Simulation summary

r2SCAN gives Cu3CaSe3 (#148) an absorption cross section per unit volume of a small sphere in water from 400 to 700 nm of 2.5 μm²/μm³ and an absorption cross section per unit volume of a small sphere in water from 700 to 1350 nm of 16 μm²/μm³.

r2SCAN predicts that CsIF4 (#140) has a theoretical minimum direct energy gap of 3.68 eV and a theoretical band gap including spin-orbit coupling of 3.56 eV.

r2SCAN+rVV10 predicts that Ba2Pt (P-3m1) has a 5p orbital population per Ba atom (occupied states) of 6.0, an occupied Ba 5p band centre relative to EF of -14.12 eV, a 5d orbital population per Pt atom (occupied states) of 9.5 and an occupied Pt 5d band centre relative to EF of -2.96 eV.

r2SCAN gives CsPbC2O6 (#15) a wavelength at the reflectance minimum of 690 nm and a reflectance at the dip of 5 %.

r2SCAN gives AuIr2Mg2Sc5 (#127) a D(EF) of 0.92 per eV per atom.

r2SCAN+rVV10 predicts that SnAlBrCl4 (#12) has a 3p orbital population per Al atom (occupied states) of 1.4, a 5s orbital population per Sn atom (occupied states) of 1.9, a centroid of the occupied Sn 5s PDOS (E_VBM = 0) of -4.47 eV, a 5p orbital population per Sn atom (occupied states) of 1.4, a 4p orbital population per Br atom (occupied states) of 5.3 and a centroid of the occupied Br 4p PDOS (E_VBM = 0) of -1.72 eV.

HSE06 predicts that C10H9N3O4 (P-1) has a theoretical minimum direct energy gap of 3.34 eV and a theoretical band gap including spin-orbit coupling of 3.34 eV.

r2SCAN predicts that ZrTl3K3O8 (#166) has an average electron effective mass of 0.36 m₀.

r2SCAN+U gives CsLiUCl6 (P312) a basal-plane hole effective mass of 36 m₀.

r2SCAN predicts that CoFeHfSc (#99) has an ε1 at 633 nm of 7.1 and an Im(ε) at 633 nm of 20.

r2SCAN predicts that Ca2MgMoN4 (Pmn21) has a shortest Mo–N bond length of 1.83 Å, a shortest Mg–N bond length of 2.04 Å and a shortest Ca–N bond length of 2.27 Å.

r2SCAN gives Ti3SiN4 (Pm-3m) a B0 of 248 GPa.

r2SCAN+rVV10 predicts that AmKSe2 (#166) has a theoretical bandgap of 0.00 eV.

r2SCAN gives RhCd2O4 (#55) a μ0M of 0.14 T and a DOS spin polarization at EF of -100 %.

HSE06 predicts that PaLiGeS4 (#74) has a theoretical minimum direct energy gap of 1.81 eV, a theoretical band gap including spin-orbit coupling of 1.59 eV and a theoretical direct band gap with SOC of 1.61 eV.

r2SCAN predicts that InNaP2O7 (#14) has a 2p orbital population per O atom (occupied states) of 5.0 and a centroid of the occupied O 2p PDOS (E_VBM = 0) of -2.66 eV.